Formula	Symmetry	Case	Functional	Remark	²⁹Si isotropic hf coupling (A_xx + A_yy + A_zz)/3 [MHz]	²⁹Si anisotropic hyperfine parameter b (with A∥ = a + 2b) [MHz]
4H-silicon carbide	P6_3mc	pair made of beryllium at the silicon position and vanadium at the silicon position, 4H polytype, charge -2, spin 1/2, on the hexagonal site of Si and the quasi-cubic site of Si, about Cs symmetry, nucleus: Si with 4 C at 1.85 to 1.89 Å, 3.15 Å from the atom with the most spin, mean of 2 alike	r2SCAN on HSE06 geometries	the isotropic part lacks core polarization	-23.1	-1.38